Compound  Symmetry  System  Method  Remark  Result
tetragonal P42/nmc Hf0.5Zr0.5O2 with Ge substituting 6.25% of the cations  -  polar-phase (001) in-plane lattice, ε∥ = +1%, this phase in its lowest-energy epitaxial orientation, single quasirandom Hf15Zr15Ge2O64 supercell  DFT-PBEsol  not checked against measurements; the tetragonal cell is distorted, and is tetragonal only on average  pseudocubic lattice parameter, shortest axis 5.040 Å; intermediate pseudocubic lattice parameter 5.064 Å; longest pseudocubic lattice constant 5.320 Å
4H-SiC  P63mc  As on Si's site next to a vacancy of C, on the hexagonal site of Si and the quasi-cubic site of C, net spin 1 μB at charge 0 and 0 μB at charge -1  DFT-HSE06  such values missed their lab check  reorganization energy in charge state 0, from the optimized geometry of charge state -1 0.54 eV; Huang-Rhys parameter for charge state 0, from the relaxed geometry of charge state -1 16; 1D effective phonon energy ħΩ, charge 0, 0/-1 CCD 28 meV; reorganization energy in charge state -1, from the optimized geometry of charge state 0 0.52 eV; Huang-Rhys parameter for charge state -1, from the relaxed geometry of charge state 0 13; 1D effective phonon energy ħΩ, charge -1, 0/-1 CCD 37 meV
gas-phase dissociation Zn(NEtMe) → Zn + NEtMe  -  -  ωB97M-V//ωB97X-D3(BJ)  not checked against measurements  BDE(0 K) 0.34 eV
H-terminated Si0.5Ge0.5(100)-(2×1) (one H per dimer atom)  -  band of the bend of SiH bonded to two Ge and Si (2 modes per cell) at the reacting site after the step Si-H* + Hf(NMe2)4 → Si-Hf(NMe2)3* + HNMe2, in-plane cell area of 1.2 nm²  DFT-PBEsol  not checked against measurements; one random arrangement of the alloy; the product may have lower forms  infrared band strength per cell for out-of-plane polarisation 0.0 km/mol
α-quartz SiO2  P3221  C on O's site, charge -2, C1 symmetry  HSE06 at r²SCAN's lattice  -  average distance between the defect C atom and 3 neighboring Si atoms 1.759 Å
e + CH2NH2 → H + NH2CH+ + 2e (dissociative ionization, gas phase)  -  parent molecule: aminomethyl radical  PBE0-D3(BJ)//ωB97X-D3(BJ)  not checked against measurements  thermochemical reaction threshold ΔE(0 K) 11.29 eV
interstitial O in amorphous In-Ga oxide (In:Ga = 1:5)  -  at a site where it rests at charge 0 as a peroxide ion, with O bonded to Ga at 1.97 Å, Ga at 2.01 Å, and O bonded to Ga at 1.95 Å, In at 2.23 Å  DD-PBE0  a learned potential made the glass; not checked against measurements, and a related check on crystals missed; a single hole may be bound too weakly; one site in one model  effective Hubbard correlation energy U of the defect -1.05 eV
a-Si3N4 slab terminated by NH2 (4.3 nm⁻²) and NH (4.3 nm⁻²)  -  reaction N-H* + BuCCH → N-(BuCCH·H)* (BuCCH = 1-hexyne), A = 1.16 nm² per cell  r²SCAN+rVV10  this method missed its lab check on barriers; its edge-sharing tetrahedra may be unusually reactive; one patch of a glass that a learned potential made; the slab has a lower form  activation barrier from the adsorbed state 1.77 eV; TS energy relative to separated reactants 0.98 eV
In-Zn-O in the amorphous phase (In:Zn at. ratio 1:2)  -  In atom (with a share of the trapped electrons; neighbours O at 2.09, 2.30 and 2.31 Å; nearest metal Zn at 2.66 Å; 1.48 Å from the defect) at an O vacancy (charge 0; the missing O was bonded to 2 In and 2 Zn; nearest metals In at 1.5 Å, Zn at 1.9 Å, In at 2.6 Å, Zn at 3.0 Å and Zn at 3.0 Å)  DFT-r2SCAN  a learned potential made the glass  change in s-orbital occupation in the atomic sphere relative to the same atom in the defect-free structure 0.20
clean C54-TiSi2(001) surface  -  reaction Ru(dmpd)2 → Ru(dmpd)* + dmpd* (with further changes of bonds; Ru(dmpd)2 = bis(2,4-dimethylpentadienyl)ruthenium), cell footprint 1.57 nm², gas pressure set to 10 Pa  transition-state theory on r²SCAN+rVV10  this method missed its lab check on sticking probabilities; a higher saddle may lie on the way; crowded by its periodic images; includes a rearrangement of the surface; other bonds change too; the adsorbed molecule has a nearly broken bond; the saddle may be that of another motion; the slab has a lower form; with estimated vibrations  log10 of the forward prefactor in s⁻¹ at 250 °C, with the adsorbed state as the initial state 11.6; log10 of the rate constant from the adsorbed state in s⁻¹ at 250 °C -4.8
pyrite-type PdSb2  -  r2SCAN-relaxed structure  PBEsol + Boltzmann transport with a constant relaxation time  the same calculation in r2SCAN missed its lab check on Hall coefficients for a constant mean free path  ordinary low-field Hall coefficient RH at 295 K (negative for electrons) 0.266 ×10⁻¹⁰ m³/C
one added water molecule (whole or as two hydroxyls) in amorphous In-Ga-Zn oxide (In:Ga:Zn = 5:1:3)  -  -  HSE06 (relaxed in HSE06)  a learned potential made the glass; not checked against measurements, and a related check on crystals missed  standard deviation over sites beside voids of the energy as two hydroxyls less that as the whole molecule 0.46 eV
wurtzite GaN doped with Si (12.5% of cation sites), charge-compensated by cation vacancies (4.17% of cation sites)  -  relaxed lattice parameters and positions (zero stress), one Ga40Si6N48 SQS, no configurational averaging  DFT-r2SCAN  the same calculation in r2SCAN+rVV10 missed its lab check  ε∞,⊥ 5.16; high-frequency dielectric constant parallel to the c axis 5.32
MoOCl4(a) → MoCl4(a) + O(a) on the Mo(111) facet  -  -  RPBE//rev-vdW-DF2  it probably has a faster way to split; only an estimate, as no saddle converged; a reactant or product has no intact minimum  apparent activation energy relative to the gas-phase reactant -4.23 eV
bare AlN(10-10)  -  S atom (in F3S; bonded to 3 F, and to N of the surface) of reacted SF6 (split into F3S (on N) and 3 × F (on Al)), coverage 1.08 per nm²  r²SCAN+rVV10  other products may be lower  shortest S–F bond 1.51 Å; maximum S–F bond length 1.52 Å; S(adsorbate)-N(surface) bond distance 1.44 Å; z coordinate relative to the highest non-hydrogen atom of the slab without adsorbate 1.7 Å
aqueous cleavage of the Si-O bond of Si(OH)2-O in the ring Si(OH)2O(SiH2O)3 (a cluster model of SiO2) by water  -  extra explicit H2O: 3, medium: pure water, mechanism: associative  r²SCAN-D4/SMD//B3LYP-D4  this method missed its lab check; the change with temperature is unreliable  base-10 logarithm of the per-bond Eyring rate (s⁻¹) in neat water at 80 °C 0.0; base-10 logarithm of the per-bond Eyring rate (s⁻¹) in neat water at 160 °C 0.5